[DFT-LDA] Ag2 Au1 [I4_1/amd], neutral vacancy on the silver sublattice (next to 8 Ag and 4 Au), 24-atom cell: average DOS within approximately ±0.4 eV of the Fermi level = 0.301 states/eV per atom
[MS2] perovskite rubidium copper trifluoride [I4/mcm]: average DOS within approximately ±0.4 eV of the Fermi level = 0.264 states/eV per atom
[TM] Al2 P1 Zr6 [P-62m], neutral vacancy on the zirconium sublattice (11-fold site), 27-atom cell: average DOS within approximately ±0.4 eV of the Fermi level = 0.927 states/eV per atom
[HSE] Ta3Sn [P4/mmm], neutral Ta-on-Sn antisite, 32-atom cell: average DOS within approximately ±0.4 eV of the Fermi level = 0.504 states/eV per atom
[SG4] Hf3 N8 Sc4 Zr1 [R-3m], neutral antisite zirconium on the hafnium sublattice, 32-atom cell: average DOS within approximately ±0.4 eV of the Fermi level = 0.229 states/eV per atom
[HSE] Al1 Cu2 Ti1 [Fm-3m], substitutional gallium on the titanium site, 25% Ga: average DOS within approximately ±0.4 eV of the Fermi level = 0.335 states/eV per atom
[DFT-LDA] Mg1 Zr3 [Pmmn]: average DOS within approximately ±0.4 eV of the Fermi level = 1.114 states/eV per atom
[r²SCAN-L] Co3 Mo1 Si4 [R3]: average DOS within approximately ±0.4 eV of the Fermi level = 0.738 states/eV per atom